Computed values

Q: What does r2SCAN meta-GGA give for Cu3Sc2InO6 (space group P63/mcm, No. 193)?
A: The shear modulus of elasticity is 43 GPa and the Young's modulus of elasticity is 118 GPa.

Task: estimate the r2SCAN meta-GGA result for BaSrTeO5 (space group Pnma, No. 62).
Answer: shear modulus of elasticity 51 GPa and Young's modulus of elasticity 129 GPa

Task: estimate the r2SCAN meta-GGA result for NaGa3O5 (space group C2/m, No. 12).
Answer: shear modulus of elasticity 77 GPa and Young's modulus of elasticity 198 GPa

Q: What does r2SCAN meta-GGA give for Bi4AuMo2ReO16 (space group P1, No. 1)?
A: The shear modulus of elasticity is 17 GPa and the Young's modulus of elasticity is 45 GPa.

Task: estimate the r²SCAN+rVV10 result for VTc2As (space group Fm-3m, No. 225).
Answer: shear modulus of elasticity 69 GPa and Young's modulus of elasticity 190 GPa

Q: What does r2SCAN meta-GGA give for Sc3Mn4Fe14In4Sn14 (space group Cmmm)?
A: The shear modulus of elasticity is 61 GPa and the Young's modulus of elasticity is 151 GPa.

Q: What does r2SCAN meta-GGA give for YIr3B (space group Pm-3m)?
A: The shear modulus of elasticity is 115 GPa and the Young's modulus of elasticity is 297 GPa.

Task: estimate the r2SCAN meta-GGA result for LiHoTe2 (space group R-3m, No. 166).
Answer: shear modulus of elasticity 21 GPa and Young's modulus of elasticity 53 GPa

Q: What does r2SCAN meta-GGA give for CdZnSi2P4 (space group Pc, No. 7)?
A: The shear modulus of elasticity is 49 GPa and the Young's modulus of elasticity is 124 GPa.

Q: What does r²SCAN+U give for NiMnSn2O6 (space group R-3)?
A: The shear modulus of elasticity is 69 GPa and the Young's modulus of elasticity is 182 GPa.

Task: estimate the r2SCAN meta-GGA result for LiCa2Mg2AlN4 (space group C2/m, No. 12).
Answer: shear modulus of elasticity 90 GPa and Young's modulus of elasticity 214 GPa

Q: What does r²SCAN+U give for Mg3Cr2O8 (space group Cmce, No. 64)?
A: The shear modulus of elasticity is 67 GPa and the Young's modulus of elasticity is 170 GPa.

Q: What does r2SCAN meta-GGA give for Y5TaWO12 (space group C2)?
A: The shear modulus of elasticity is 76 GPa and the Young's modulus of elasticity is 198 GPa.

Task: estimate the r2SCAN meta-GGA result for AcHf2N3 (space group P-3m1, No. 164).
Answer: shear modulus of elasticity 142 GPa and Young's modulus of elasticity 341 GPa

Task: estimate the r2SCAN meta-GGA result for α-Fe.
Answer: shear modulus of elasticity 66 GPa and Young's modulus of elasticity 177 GPa
Measurements on Fe (Im-3m) find a shear modulus of 80.26 GPa (298 K, 99.9% Fe) and a Young's modulus of 210 GPa (α, 293 K).

Q: What does r²SCAN+rVV10 give for Ti3SnO8 (space group P2, No. 3)?
A: The shear modulus of elasticity is 93 GPa and the Young's modulus of elasticity is 246 GPa.

Q: What does r2SCAN meta-GGA give for Sc2SiO5 (space group Pnnm)?
A: The shear modulus of elasticity is 57 GPa and the Young's modulus of elasticity is 148 GPa.

Task: estimate the r²SCAN+rVV10 result for CaBiO2Cl (space group I4mm, No. 107).
Answer: shear modulus of elasticity 27 GPa and Young's modulus of elasticity 70 GPa

Q: What does r2SCAN meta-GGA give for Ag3Mg7Al2Te12 (space group I-42m)?
A: The shear modulus of elasticity is 9 GPa and the Young's modulus of elasticity is 26 GPa.

Q: What does r2SCAN meta-GGA give for LiTi3O4 (space group P-31m, No. 162)?
A: The shear modulus of elasticity is 55 GPa and the Young's modulus of elasticity is 144 GPa.

Q: What does r²SCAN+U give for Mg8Co3Mn3O16 (space group C2/m, No. 12)?
A: The shear modulus of elasticity is 96 GPa and the Young's modulus of elasticity is 239 GPa.

Task: estimate the r2SCAN meta-GGA result for CdZn2BeS4 (space group Pmn21, No. 31).
Answer: shear modulus of elasticity 35 GPa and Young's modulus of elasticity 91 GPa

Q: What does r²SCAN+rVV10 give for InGa2As3 (space group Cmc21)?
A: The shear modulus of elasticity is 39 GPa and the Young's modulus of elasticity is 99 GPa.

Task: estimate the r2SCAN meta-GGA result for Zr13Nb3N16 (space group P-6m2, No. 187).
Answer: shear modulus of elasticity 168 GPa and Young's modulus of elasticity 417 GPa

Q: What does r2SCAN meta-GGA give for fluorite-type PtGa2 (space group Fm-3m, No. 225)?
A: The shear modulus of elasticity is 23.4 GPa and the Young's modulus of elasticity is 66.3 GPa.

Task: estimate the r2SCAN meta-GGA result for SrCaU2O8 (space group C2/m, No. 12).
Answer: shear modulus of elasticity 61 GPa and Young's modulus of elasticity 161 GPa

Q: What does r2SCAN meta-GGA give for Co4SnSb12 (space group Im-3, No. 204)?
A: The shear modulus of elasticity is 53 GPa and the Young's modulus of elasticity is 134 GPa.

Task: estimate the r²SCAN+rVV10 result for Cs2(S7O22)(SO3) (space group P1, No. 1).
Answer: shear modulus of elasticity 6 GPa and Young's modulus of elasticity 16 GPa

Q: What does r2SCAN meta-GGA give for Y8Al3AsO19 (space group P21, No. 4)?
A: The shear modulus of elasticity is 70 GPa and the Young's modulus of elasticity is 180 GPa.

Task: estimate the r2SCAN meta-GGA result for cubic Rb2PtI6.
Answer: shear modulus of elasticity 6 GPa and Young's modulus of elasticity 15 GPa

Q: What does r²SCAN+rVV10 give for AgCrSe2 (space group R3m)?
A: The shear modulus of elasticity is 25 GPa and the Young's modulus of elasticity is 67 GPa.

Task: estimate the r²SCAN+rVV10 result for UTa3 (space group Fm-3m).
Answer: shear modulus of elasticity 70 GPa and Young's modulus of elasticity 186 GPa